First-principles data

Compound & Space group & System & Functional & Remark & Result & experiment \\
\hline
monoclinic BaSr₄SnS₆ & C2/m & - & DFT-r2SCAN & doubtful & effective mass of electrons 0.45 m_e & - \\
orthorhombic Cd₆SSe₅ & Cmmm & - & DFT-r2SCAN & doubtful: the average over energy may be far from the value at the Fermi level itself, and can even change the other way & electronic density of states near the Fermi level (within about 0.4 eV) 0.217 states/eV per atom & - \\
CdHg6SeS6 & Imm2 & - & CAM-B3LYP & - & computed bandgap 2.77 eV & - \\
(100)-oriented orthorhombic MoCoNi₂Si₅ surface & Imm2 & thickness t = 5.7 Å & DFT-PBEsol & - & electronic density of states near the Fermi level (within about 0.2 eV) 0.471 states/eV per atom & - \\
trigonal NbMo₃Se₄Te₄ & P3m1 & substitutional vanadium impurity at the molybdenum site (next to 6 Se), 1 of 9 replaced & DFT-r2SCAN & doubtful: it includes the strain energy of another functional's geometry & energy of substitution -0.08 eV & - \\
L21 TaNi₂Al & - & - & HSEsol+SOC & - & computed bandgap 0.00 eV & band gap 0 eV (Heusler, a metal, no gap) \\
(101̄0)-oriented hexagonal Ti₃Cu₄Ge₂ surface & P6̄2m & thickness t = 10.6 Å & DFT-HSE06 & doubtful: it includes the strain energy of another functional's geometry & surface energy γ 2.06 J/m² & - \\
(112̄0)-oriented hexagonal SrPtGa surface & P6̄m2 & thickness t = 4.3 Å & DFT-r2SCAN & - & avg. NN distance rNN 2.673 Å; film thickness t from the outermost nuclear positions 3.180 Å; smallest interatomic separation 2.452 Å & - \\
CaAgGe2 & Pnma & Hf substituting for Ca, 1 in 8 & r2SCAN+SOC & - & electronic density of states near the Fermi level (within about 0.4 eV) 0.233 states/eV per atom & - \\
NiTi2O5 & Cmcm & (001) surface, 14.8 Å film & r2SCAN+rVV10 & doubtful: it includes the strain energy of another functional's geometry & surface energy γ 1.59 J/m² & - \\
monoclinic La₃InO₃ & C2/m & neutral missing indium atom (v_In), 28-atom host supercell, chemical potentials taken from the elemental phases & DFT-r2SCAN & - & formation energy E_f 1.94 eV & - \\
orthorhombic Nb₂Mo₃Si₁₀ & Fmmm & neutral molybdenum-on-niobium antisite (Mo_Nb), 45 atoms/cell & DFT-HSE06 & - & electronic density of states near the Fermi level (within about 0.4 eV) 0.201 states/eV per atom & - \\
monoclinic ordered Zr₀.₈Ti₀.₂C & C2/m & substitutional sodium impurity at the zirconium site (Na_Zr) (site 1 of 2), 1 of 12 replaced & DFT-PBEsol & - & energy of substitution 7.28 eV & - \\
MgLaSn & Fmmm & - & DFT (LDA) & - & electronic density of states near the Fermi level (within about 0.4 eV) 0.548 states/eV per atom & - \\
monoclinic SrBiO₂Br & P2₁/m & substitutional titanium impurity at the bismuth site (Ti_Bi), 1 of 6 replaced & DFT-r2SCAN & - & net magnetic moment of the simulation cell (spin only) 1 Bohr magnetons; maximum site-projected spin moment 0.526 Bohr magnetons & - \\
(010)-oriented double perovskite Ca₂MgWO₆ surface & - & thickness t = 11.1 Å & DFT-PBEsol & - & surface energy γ 1.41 J/m² & - \\